Calculated properties

[r2SCAN] MgEr on c-BN(110): interface energy per unit area = 1.69 J/m^2
[r2SCAN] Pt5Ga3 contact on In2AsP(001): interface energy per unit area = 0.63 J/m^2
[r2SCAN] Ru2Si contact on Si(100), with Li segregation: interface energy per unit area = -0.34 J/m^2
[r2SCAN] YB2 contact on InAlAs2(001): interface energy per unit area = 0.28 J/m^2
[r2SCAN] TaGe2 contact on ZnO(000-1): interface energy per unit area = 1.47 J/m^2
[r2SCAN] YCu2 contact on CdS(000-1): interface energy per unit area = -1.92 J/m^2
[r2SCAN] Re contact on ZnSe(001): interface energy per unit area = 1.71 J/m^2
[r2SCAN] Ta2Si on 4H-SiC(000-1): interface energy per unit area = 2.13 J/m^2